Simulation summary

Formula; Space group; Theory; Result
CdZrCu4; F-43m; PET-OMAD-S (machine-learned potential); "G_Hill 60.09 GPa; Hill-averaged Young's modulus 156.1 GPa; stiffness matrix element C11 187.6 GPa; stiffness matrix element C12 100.1 GPa; stiffness matrix element C44 74.30 GPa; VRH Poisson's ratio 0.299"
TaCo3Si5; No. 119; PET-OMat-S (machine-learned potential); "G_Hill 58.45 GPa; Hill-averaged Young's modulus 157.8 GPa; stiffness matrix element C11 275.6 GPa; stiffness matrix element C12 115.0 GPa; stiffness matrix element C13 134.1 GPa; stiffness matrix element C33 256.3 GPa"